DFT (PBEsol) predicts that the (11-20) Cr4AlGeC2 surface in P-6m2, No. 187 (d_slab = 7.1 Å) has a vacuum work function of 4.2 eV.
HISS predicts that the (110) surface of AuAgIn in I4mm (6.7 Å film) (remark: doubtful: it includes the strain energy of another functional's geometry) has a surface formation energy of 0.6 J m-2.
DFT-LDA gives the (101) surface of K2RuCl4Br2 in I4/mmm (11.4 Å film) a vacuum work function of 5.9 eV.
r2SCAN meta-GGA predicts that the (100) NbIr surface in Pmma, No. 51 (d_slab = 6.8 Å) has a DOS within ~0.2 eV of EF of 1.117 states/eV per atom.